Calculations on Mo2Te3Se in P63/mmc with r2SCAN+rVV10 yield a magnetization M of 0.0 μB/atom. Calculations on Y5Ir3 in No. 193 with r²SCAN yield a volume of 23 Å³/atom. Calculations on NaSr4SiS4 in No. 82 with r²SCAN yield a ρ of 3.24 g/cm³, an energy relative to competing phases of 53 meV per atom and a cohesive energy (E_coh) of 4.41 eV atom⁻¹. With r²SCAN, we obtain for TlPr23As8O48(111) surface in No. 1 (remark: perhaps lowered by a distortion) a γ_surf of 0.8 J m-2.